Formula	Symmetry	System	Theory	Remark	Result
SbAsSSe2	Cm	-	PBE0	doubtful: it includes the strain energy of another functional's geometry	enthalpy of mixing ΔH_mix from the R-3m end members Sb2SSe2 and As2SSe2 -14.98 meV atom⁻¹
In2Al5P2As5	Cm	neutral P-on-In antisite (next to 4 As), 42-atom cell	r2SCAN	-	mean radial displacement of the defect's first coordination shell (positive outward) -0.070 Å; maximum atomic displacement in the host lattice 0.166 Å
In6PAs5	R3	neutral copper interstitial, 24 atoms per supercell	HSE06	-	calculated largest energy gap near the Fermi level 0.334 eV; calculated E_LUMO − E_HOMO 0.000 eV
ScAl5N6(10-10) slab	P31m	thickness t = 4.8 Å	r2SCAN+D3(BJ)	-	E_vac − E_CBM 3.1 eV
Ti2V2C3(001) slab	C2/m	thickness t = 9.9 Å	r2SCAN	doubtful: the cells may be in different spin or electronic states, so their differences needn't come from the stated change	electronic density of states near the Fermi level (within about 0.2 eV) 0.371 states/eV per atom
Y5SnS4	I4/m	-	HSE06	doubtful: it includes the strain energy of another functional's geometry	heat of formation -1.9 eV atom⁻¹
CsLiTlBi(11-20) slab	R3m	thickness t = 4.9 Å	PBEsol	-	calculated minimum direct band gap 1.008 eV
Rh3Sn(10-10) slab	P63/mmc	thickness t = 4.8 Å	r2SCAN	-	electronic density of states near the Fermi level (within about 0.2 eV) 1.122 states/eV per atom
Tl2O (thallium(I) oxide)	R-3m	2D form, number of layers: 4	rev-vdW-DF2	-	cleavage energy Ecl 0.3 J/m²
Y2Ni3Cu	P63/mmc	-	PBEsol	-	lowest zone-center optical phonon frequency (negative if imaginary) 77.54 cm⁻¹
La5PtZn4	P4/mmm	-	PBEsol	-	elastic modulus C33 76.57 GPa; elastic modulus C44 21.36 GPa; Hill-averaged Poisson ratio 0.336; longitudinal sound velocity vl (polycrystalline) 3.366 km/s; polycrystalline shear wave velocity 1.672 km/s; θD from the mean sound velocity 191.4 K
Cd5OS4(100) slab	I-4m2	thickness t = 8.1 Å	HISS	doubtful: the cells may differ in a second way, such as a distortion that only some of them made, so their differences needn't come from the stated change	calculated band gap 2.6 eV
Mg3Y4Bi	R-3m	(11-20) surface, 13.3 Å film	PBEsol	-	work function Φ 3.7 eV
Sc3P	Pnma	hafnium incorporated on the scandium sublattice (3-fold site), 1-in-24 replacement	r2SCAN	-	electronic density of states near the Fermi level (within about 0.4 eV) 0.886 states/eV per atom
BaPb3(0001) slab	R-3m	thickness t = 5.7 Å	r2SCAN	-	work function Φ 2.6 eV
CoNiSi2(010) slab	Pmc21	thickness t = 17.3 Å	r2SCAN	-	γ_surf 3.2 J/m²